Calculated properties

formula; system; theory; remark; energy of the heaped or upright form less the flat-lying form [eV]
a 6-atom Sb cluster on bare TiN(111), ending in Ti; unreacted with the surface; RPBE; "the same calculation in r2SCAN+rVV10 missed its lab check; a larger cell may hold a lower, longer shape; the slab's magnetism may be an artefact"; 4.17
a 2-atom Ti cluster on α-cristobalite SiO2(101) with 4.9 F per nm²; unreacted with the surface; r2SCAN+rVV10; "this method missed its lab check; rests on an intact structure that is metastable against reacting with the surface; the flat form isn't level"; 1.67